DFT results

Calculations on KAgBr2 (potassium silver bromide) (space group P4/nmm) with r2SCAN meta-GGA yield an atomic volume of 33.2 Å3/atom.